With PET-OMat-S (machine-learned potential), we obtain for PbVCs₂Cl₆ in Fm3̄m (at the lattice parameters of Cs₂VPbBr₆) a lowest q = 0 optical phonon frequency ν_opt (minus sign if imaginary) of -25.75 cm-1.